{"compound": "trigonal HfSnS₄", "space_group": "#164", "system": "-0.8% uniaxial strain along [11-20]", "method": "rev-vdW-DF2", "hole effective mass (harmonic mean over directions) [mₑ]": 0.811, "energy relative to the unstrained structure [meV per atom]": 0.640, "uniaxial stress (+ tensile, − compressive) [GPa]": -1.024}